DFT results

r2SCAN gives SrLa2NiTe5 (Cm) a maximum local moment m_max of 1.12 Bohr magnetons, a saturation magnetisation μ_0M_s of 0.00 T and a lowest energy among non-FM spin configurations, referenced to FM of -59 meV per magnetic atom.

r2SCAN+U+rVV10 gives Ni3Ti5Cl24 (C2/m) (remark: the magnetic order is undecided) a maximum local moment m_max of 1.64 Bohr magnetons and a saturation magnetisation μ_0M_s of 0.03 T.